interstitially dissolved H at the (110) twin boundary in NiSi of MnP type, most stable interstitial segregation site, A = 0.68 nm² per solute atom by r²SCAN (remark: not checked against measurements) → segregation energy referenced to an interstitial site in bulk NiSi (negative values favor segregation) -0.06 eV